First-principles data

Task: estimate the TASK result for Al₂NP (Pmc2₁) (at 12 GPa).
Answer: calculated band gap 1.6 eV

Task: estimate the HSE result for iron platinum (P4/nmm) (remark: doubtful: it relaxed to a cell whose proportions differ from the given one's by over 8%).
Answer: calculated band gap 0.0 eV
In the lab, FePt (P4/mmm) shows a band gap of 0 eV (metallic, no gap).

Task: estimate the GGA-PBEsol result for Ag₂CdSiSe₃Te (Cm) (+3% biaxial strain in the (100) plane, other dimensions held) (remark: without LO-TO splitting).
Answer: highest zone-center phonon frequency 364 cm⁻¹

Task: estimate the r²SCAN result for InAuI2 (C2/m) (-0.5% uniaxial strain along [100]).
Answer: longest distance from Au to its first shell of neighbours 2.934 Å